BaPbZr2O6 (P4/mmm) by r2SCAN+rVV10 (remark: doubtful) => hole conductivity effective mass (directional harmonic mean) 1.530 m_e
Ba2PbSn3O9 (P4/mmm), at 5 GPa by mBJ (remark: doubtful) => hole conductivity effective mass (directional harmonic mean) 1.605 m_e
RbMgLaMoO6 (F-43m) by PBE (remark: doubtful) => hole conductivity effective mass (directional harmonic mean) 1.607 m_e
HfTi3O8 (Pm) by SCAN (remark: doubtful) => hole conductivity effective mass (directional harmonic mean) 5.046 m_e
Sr2ScNbO6 (P4/mmm) by PBEsol (remark: doubtful) => hole conductivity effective mass (directional harmonic mean) 0.747 m_e
half-Heusler HfPtGe by LDA => hole conductivity effective mass (directional harmonic mean) 0.323 m_e, shear modulus (VRH average) 67.70 GPa, polycrystalline Young's modulus (Hill) 179.8 GPa, elastic tensor component C11 238.6 GPa, elastic tensor component C12 142.1 GPa, elastic tensor component C44 84.92 GPa
MgCdZnTe3 (P3m1), +1% biaxial strain in the (0001) plane by PBE => hole conductivity effective mass (directional harmonic mean) 0.228 m_e, energy relative to the unstrained structure 1.392 meV atom⁻¹, mean biaxial stress (tension positive) 0.662 GPa
ZrO2 (P42/nmc), -4.5% biaxial strain in the (100) plane, other dimensions held by PBE (remark: doubtful) => hole conductivity effective mass (directional harmonic mean) 1.047 m_e
Zn2SeTe (P-4m2) by PBE => hole conductivity effective mass (directional harmonic mean) 0.181 m_e
Ga3Al3NAs5 (Pmm2), -1.6% biaxial strain in the (001) plane by optB88-vdW => hole conductivity effective mass (directional harmonic mean) 0.134 m_e
CsRbPb2Cl6 (P4/mmm) by PBE+D3(BJ) => hole conductivity effective mass (directional harmonic mean) 0.185 m_e
AlB3N4 (Imm2), at 1.5 GPa by GFN1-xTB (tight binding) (remark: doubtful: it relaxed to a cell whose proportions differ from the given one's by over 8%) => hole conductivity effective mass (directional harmonic mean) 1.342 m_e